First-principles data

1. IGZO [P2/m], iridium atom occupying a gallium lattice site (IrGa), Ga and Zn ordered in rows, charge 0, spin 1, about Cs symmetry, nucleus: In with 6 O at 2.16 to 2.25 Å, 3.72 Å from the atom with the most spin: PBEsol on HSE06 geometries (remark: the isotropic part lacks core polarization) isotropic hyperfine coupling constant a_iso for ¹¹⁵In 11.8 MHz, ¹¹⁵In dipolar hyperfine coupling T (A∥ = A_iso + 2T) 0.54 MHz
2. c-indium oxide, gallium-carbon pair (GaIn–CO), charge +3, spin 1/2, on the In site with 6 O at a mean 2.19 Å, about C1 symmetry, nucleus: In with 5 O at 2.08 to 2.29 Å, 6.24 Å from the atom with the most spin: r²SCAN on HSE06 geometries (remark: probably depends on the cell's size; the isotropic part lacks core polarization) isotropic hyperfine coupling constant a_iso for ¹¹⁵In 267 MHz, ¹¹⁵In dipolar hyperfine coupling T (A∥ = A_iso + 2T) 1.46 MHz
3. cubic indium phosphide [F-43m], vacancy-phosphorus pair (VIn–PIn), charge 0, spin 1/2, about Cs symmetry, nucleus: In with 4 P at 2.51 to 2.73 Å, 6.27 Å from the atom with the most spin, mean of 2 alike: DD-PBE0 on HSE06 geometries (remark: a lower, rearranged state exists; the isotropic part lacks core polarization) isotropic hyperfine coupling constant a_iso for ¹¹⁵In 52.3 MHz, ¹¹⁵In dipolar hyperfine coupling T (A∥ = A_iso + 2T) 4.13 MHz